Calculated properties

HSE06 hybrid DFT predicts that a Li(C) center in 3C-SiC (F-43m) (+1 charge state with 2 unpaired electrons, Li displaced to an interstitial-like position next to a vacancy) (remark: from a small supercell, whose images affect the defect strongly; rough, as a distortion around the defect is nearly unstable) has an on-site force constant of Li (softest direction) of 6.5 eV/Å², an on-site force constant of Li (intermediate direction) of 11.9 eV/Å² and an on-site force constant of Li (stiffest direction) of 12.1 eV/Å².